Computed values

CrTiN2 in No. 164, -1% biaxial strain in the (0001) plane / PET-OMat-S (machine-learned potential) / energy relative to the unstrained cell 2.455 meV/atom / mean in-plane stress, positive in tension -4.310 GPa